First-principles data

1. TaNiGe (space group Pnma), (001) surface, 14.2 Å film: hybrid DFT (HSE06) (remark: doubtful: it includes the strain energy of another functional's geometry) E_surf 2.77 J/m^2